Calculated properties

Compound	Case	Functional	Remark	Base-10 logarithm of the reaction probability per incident gas molecule at 300 °C, if not blocked by the layer
the reaction CH3CH2I* → CH2CH2I* + H* on Ru(0001) precovered with 1.9 chd per nm²	1.59 nm² cell, chd: 1,3-cyclohexadiene	harmonic transition-state theory on rev-vdW-DF2	this method missed its lab check on clean surfaces' barriers; any barrier to entering the layer is left out; only an estimate, as no saddle converged; may be too fast, as any rise to the separated fragments isn't counted; a reactant or product has no intact minimum; further bonds break past the saddle	-0.7